DFT results

A surface Al atom (bonded to 7 Al, and to Cl and Ta of the adsorbate; 0.3 Å above the adsorbate-free surface's top heavy atom) beside the adsorbed product of the step TaCl5 → TaCl4* + Cl* on bare Al(111) (coverage 0.91 per nm²) was studied in RPBE ΔSCF on r2SCAN+rVV10 geometries (remark: its lab check passed, but had no case like this; the product may have lower forms), where its Al 2p3/2 core-level binding energy relative to E_F (calibrated against one experimental peak) equals 73.17 eV and its Al 2p3/2 BE shift from the substrate signal equals 0.53 eV.
A Ga atom (neighbours O at 1.85, 1.94, 2.05 and 2.05 Å; H at 1.72 Å; nearest metal Ga at 2.96 Å; 1.72 Å from the defect) at an O vacancy holding one H (charge +1; as H on metal; the missing O was bonded to 1 In and 2 Ga; nearest metals Ga at 1.9 Å, In at 2.3 Å, Ga at 2.5 Å, Ga at 2.8 Å and Ga at 3.5 Å) in amorphous In-Ga mixed oxide with a molar In-to-Ga ratio of 1:2 was studied in LAK on r2SCAN geometries (remark: such values missed their lab check; a learned potential made the glass), where its ⁷¹Ga quadrupole coupling C_Q (eQV_zz/h) equals 21.8 MHz and its quadrupolar asymmetry equals 0.60.
Within rev-vdW-DF2, the band of the antisymmetric Si-C stretch of CH3 bonded to Si (mixed with the rock of CH3 bonded to Si; one mode per cell) at the reacting site after the step O-H* + SiMe3(NMe2) → O-SiMe3* + HNMe2 on (0001)-oriented β-Si3N4 with 6.0 OH and 6.0 NH surface species per nm² (slab model with a cell area of 1.5 nm²) (remark: such values missed their lab check in r2SCAN+rVV10; the product may have lower forms) is found to have a harmonic frequency of 674 cm-1.
Within HSE06-D3(BJ)//r2SCAN+rVV10, the etch step *AsH + HF(g) → F (on 1 In) + *AsH-H (HF splitting its H-F bond; once the site has reacted with 1 HF) on clean InAs(110) (lateral cell size: 1.57 nm²) (remark: its k-points omit Γ, so the gap may be too wide) is found to have a calculated HOMO–LUMO gap of the thin slab before the step, including surface states of 2.04 eV, a HOMO level of the slab before the etch step (E_vac = 0) of -5.81 eV and a vacuum-aligned LUMO level of the starting slab of -3.77 eV.
boron interstitial in amorphous W64B20N16 (initial guess: largest voids, structure relaxed, mean across sites) was studied in RPBE on r2SCAN geometries (remark: not checked against measurements; a learned potential made the glass; the glass settled further at some sites), where its solution energy relative to bulk B equals -0.24 eV.
Within rev-vdW-DF2, an ordered monolayer of the phosphonic acid C11H26NO3P (R-PO(OH)2 → RPO3H* + ½ H2, R = 11-aminoundecyl) on pristine Ta(110) (coverage 3.72 molecules nm⁻², 2 per surface cell) (remark: this kind of calculation missed its lab check) is found to have a SAM thickness (uncoated surface's top atom to molecules' top atom, H atoms excluded) of 13.3 Å.
the deposition of solid Ir from one Ir(CH2CHCH2)(CO)3(g) and 3 O2(g), releasing 3 CO2(g), 3 CO(g) and 5/2 H2(g) was studied in rev-vdW-DF2 (remark: this method missed its lab check, putting depositions too far uphill), where its reaction energy (electronic) equals -10.05 eV, its Δ_rG at 200 °C, p_i = 1 bar for every gas equals -13.18 eV, its Δ_rG at 300 °C, p_i = 1 bar for every gas equals -13.73 eV and its Δ_rG at 400 °C, p_i = 1 bar for every gas equals -14.28 eV.
the reaction WO(C2H5)Cl3* + H* → WOCl3* + C2H6* on the W(110) surface was studied in RPBE//rev-vdW-DF2 (remark: this method puts whole depositions too far uphill), where its reaction energy E_rxn, non-interacting separate adsorbates equals -0.91 eV.
The band of the Si-O stretch of OH bonded to Si (mixed with the bend of OH bonded to Si; motion of the slab's own bonds; 5 modes per cell) at the reacting site before the step O-H* + Hf(NEt2)4 → O-Hf(NEt2)3* + HNEt2 on (101) surface of α-cristobalite SiO2 with 4.9 Q³ silanols/nm² (slab model with a cell area of 1.6 nm²) was studied in rev-vdW-DF2 (remark: such values missed their lab check in r2SCAN+rVV10), where its intensity-weighted ⟨ν̃_harm⟩ equals 894 cm-1.
Within ωB97M-V/SMD//B3LYP-D4, HF-mediated aqueous cleavage of the Hf-O bond, doped/mixed HfO2 cluster model Hf(OH)3-OY(OH)2(H2O) (3 added explicit waters, c(etchant) = 1 mol/L, via initial addition of the new group to the metal) (remark: this method missed its lab check; the change with temperature is unreliable; a structure keeps a stray imaginary mode; the metal has fewer neighbors than in many solids, so may react far more easily than its film; the metal may hold too few waters; ωB97M-V's barriers on metals are below measured ones; forms with a further bridge, which can be much lower, were left out) is found to have a ΔG‡ at 80 °C (maximum rise in G from the reactants or any prior minimum) of 57.1 kJ/mol and a base-10 logarithm of the per-bond Eyring rate in s⁻¹ at 80 °C and an etchant concentration of 1 mol L⁻¹ of 4.4.
Within r2SCAN, Ir migration by the vacancy mechanism in Ta2C (space group P-3m1) (on Ta's site, paired with a vacancy of Ta) is found to have a Bader atomic charge of iridium in the transition-state configuration of -0.93 e, a magnetic moment of Ir at the transition state of 0 Bohr magnetons, a transition-state relaxation volume of -8.2 Å3 and a shortest Ir-C interatomic distance at the saddle point of 2.13 Å.
An In atom (bonded to 4 O; to 5 O without the defect; 1.90 Å from the defect) at an O vacancy (charge 0; the missing O was bonded to 2 In and 1 Zn; nearest metals In at 1.7 Å, In at 1.9 Å, Zn at 2.0 Å, Zn at 2.9 Å and Ga at 3.6 Å) in amorphous In-Ga-Zn oxide (In:Ga:Zn = 2:1:2) was studied in r2SCAN (remark: such values missed their lab check, which had only other elements; a learned potential made the glass), where its ¹¹⁵In quadrupolar coupling constant C_Q equals -191 MHz and its quadrupolar asymmetry equals 0.88.